{"compound": "a free-standing (100) film of 6 cation layers cut from polar orthorhombic (Pca21) Hf0.5Zr0.5O2", "system": "polar axis c, Hf and Zr in alternate planes, with 1 H2O taken up on each face per 26 Å² cell", "method": "one-shot HSE06 on r²SCAN+rVV10 orbitals and geometries", "remark": "not checked against measurements; sensitive to the arrangement of H; the k-mesh can miss a band edge", "ionisation energy (polarization's positive face) [eV]": 7.69, "ionisation energy (polarization's negative face) [eV]": 7.90, "electron affinity (polarization's positive face) [eV]": 2.05, "electron affinity (polarization's negative face) [eV]": 2.25, "calculated band gap (counting any surface states) [eV]": 5.64}
{"compound": "Mo", "space_group": "Im-3m", "system": "(210) surface, unreconstructed, vicinal to (110)", "method": "PBEsol", "remark": "not checked against measurements", "work function [eV]": 4.18, "experiment": "Mo (bcc, Im-3m): work function = 4.24 eV"}
{"compound": "decomposition of adsorbed CH2NH to adsorbed CH2 and adsorbed NH on N/Ti-terminated TiN(100)", "method": "harmonic transition-state theory on RPBE//rev-vdW-DF2", "remark": "the barrier may be too low, as DFT didn't follow the whole path", "log10 of the forward rate constant in s⁻¹ (200 °C)": -3.7, "log10 of the forward rate constant in s⁻¹ (300 °C)": -0.7, "log10 of the forward rate constant in s⁻¹ (400 °C)": 1.4, "log10 of the backward rate constant in s⁻¹ (300 °C, per site at unit coverages)": 9.4, "log10 of the reaction probability per collision from the gas (300 °C)": -13.5}
{"compound": "α-quartz SiO2(0001) with 9.7 × 10¹⁴ F atoms/cm²", "system": "etch step (*O)2SiF2 + CF4(g) → (*O)SiF3 + *OCF3 (CF4 breaking the Si-O back bond), 1.44 nm² slab model", "method": "r²SCAN+rVV10", "length of the new Si-F bond in the product [Å]": 1.56, "length of the new O-C bond in the product [Å]": 1.35}